Calculated properties

When a substitutional Sb impurity at the Te site (site 7 of 8) in triclinic Hg10SSeTe8 (space group P1, #1) (1 in 16) is calculated with r²SCAN+D4 (remark: doubtful: the moment doesn't fit the electron count, so bands are partly filled on this k-mesh), the net spin moment of the cell is 0.614 μB and the largest spin moment on one atom is 0.099 μB.
We ran MS1 on a substitutional Be impurity at the In site in rh-indium oxide (1 in 12) and found that its net spin moment of the cell is 1 μB and its largest spin moment on one atom is 0.264 μB.
We ran DFT (r2SCAN) on Pt substituting for Ir in TiFeIrGa (space group F-43m) (1 in 8) (remark: doubtful) and found that its net spin moment of the cell is 1.087 μB and its largest spin moment on one atom is 1.107 μB.
We ran hybrid DFT (HSE06) on a substitutional N impurity at the O site (next to 1 Nb and 2 V) in tetragonal NbVO4 (space group I-4m2, #119) (1 in 20) and found that its net spin moment of the cell is 7 μB and its largest spin moment on one atom is 1.653 μB.